## cubic perovskite SrTiO3, interstitial potassium
r²SCAN results
Bader charge of the K atom in charge state +1: 0.71 e